| crystal | symmetry | functional | remark | energy of mixing ΔE_mix (reference states: FePt and FePd, both in space group I41/amd) [meV atom⁻¹] |
|---|---|---|---|---|
| intermetallic Fe2PdPt | I-4m2 | RPA@PBEsol | doubtful: it includes the strain energy of another functional's geometry | -12.63 |